Calculated properties

At the HISS level, CaIrPtSn4Sr (Amm2) (-0.5% biaxial strain in the (001) plane) shows a density of electronic states g(E) within roughly 0.2 eV on either side of the Fermi level of 0.282 states/eV per atom, a strain energy per atom of 0.725 meV/atom and a mean in-plane stress σ∥ (positive = tensile) of -1.058 GPa. At the r²SCAN+SOC level, HfN2Ti2 (Immm) shows a density of electronic states g(E) within roughly 0.2 eV on either side of the Fermi level of 0.389 states/eV per atom. At the DFT-r2SCAN level, C3MoTaTi (P3m1) (-2% uniaxial strain along [0001]) shows a density of electronic states g(E) within roughly 0.2 eV on either side of the Fermi level of 0.387 states/eV per atom, a strain energy per atom of 6.058 meV/atom and an axial stress under uniaxial loading (tensile positive) of -9.162 GPa. At the BEEF-vdW level, NTi2Zn (Cmcm) shows a density of electronic states g(E) within roughly 0.2 eV on either side of the Fermi level of 0.590 states/eV per atom. At the DFT-HSE06 level, Au2LaPt (C2/c) (at 1.5 GPa) shows a density of electronic states g(E) within roughly 0.2 eV on either side of the Fermi level of 0.305 states/eV per atom. According to rev-vdW-DF2, CGaRe2 (P6_3/mmc) has a density of electronic states g(E) within roughly 0.2 eV on either side of the Fermi level of 0.819 states/eV per atom. At the LDA (VWN) level, CsMnO2 (Fd-3m) shows a density of electronic states g(E) within roughly 0.2 eV on either side of the Fermi level of 0.401 states/eV per atom, a DOS spin polarization near EF of 45.01 % and a largest single-site spin moment (m_max) of 3.259 Bohr magnetons. At the DFT-r2SCAN level, Co2NbRu (I4/mmm) shows a density of electronic states g(E) within roughly 0.2 eV on either side of the Fermi level of 0.731 states/eV per atom and an average Fermi velocity of 3.425 10⁵ m/s. At the DFT-HSE06 level, CoGdPbSi2 (Aem2) (at 2.5 GPa) shows a density of electronic states g(E) within roughly 0.2 eV on either side of the Fermi level of 0.288 states/eV per atom, a DOS spin polarization near EF of 1.42 % and a largest single-site spin moment (m_max) of 7.086 Bohr magnetons. According to DFT-PBEsol, CoInPt6 (P4/mmm) (+1% biaxial strain in the (001) plane, other dimensions held) (remark: not the ground state) has a density of electronic states g(E) within roughly 0.2 eV on either side of the Fermi level of 1.185 states/eV per atom, a DOS spin polarization near EF of -24.69 %, a largest single-site spin moment (m_max) of 2.100 Bohr magnetons, a magnetocrystalline anisotropy energy (MAE, easy axis positive) of 0.026 meV/atom, a K_MCA (> 0 for an easy axis) of 0.275 MJ/m³ and an orbital part of the moment on the most strongly magnetic element of 0.023 Bohr magnetons. According to LAK, Al4Co2Ni (R-3m) has a density of electronic states g(E) within roughly 0.2 eV on either side of the Fermi level of 0.432 states/eV per atom. At the DFT-PBEsol level, AsSbZn (P3m1) (-4.5% biaxial strain in the (0001) plane) shows a density of electronic states g(E) within roughly 0.2 eV on either side of the Fermi level of 0.381 states/eV per atom, an average Fermi velocity of 9.739 10⁵ m/s, a strain energy per atom of 27.75 meV/atom and a mean in-plane stress σ∥ (positive = tensile) of -4.700 GPa.